{"formula": "AlSiHSe", "sg": "#164", "case": "temperature: 300, mass of: Si, mass: 105.0", "xc": "Boltzmann equation in r2SCAN+rVV10, with Si's mass set to 105", "phonon mean free path at 50% cumulative lattice thermal conductivity at 300 K (BTE, r2SCAN, one element's mass changed) [nm]": 25.5}